{"formula": "monoclinic HfO2", "case": "Ba substituting for Hf, net spin 1 μB at charge -1 and 0 μB at charge -2", "xc": "HSE", "remark": "one charge is never the lowest (negative U); such values missed their lab check", "energy released on relaxing charge state -1 from the equilibrium geometry of charge state -2 to its own [eV]": 1.19, "Huang–Rhys factor in charge state -1, starting from the geometry of charge state -2": 48, "effective mode energy in charge state -1, one-dimensional -1/-2 configuration coordinate [meV]": 21, "energy released on relaxing charge state -2 from the equilibrium geometry of charge state -1 to its own [eV]": 1.62, "Huang–Rhys factor in charge state -2, starting from the geometry of charge state -1": 64, "effective mode energy in charge state -2, one-dimensional -1/-2 configuration coordinate [meV]": 22}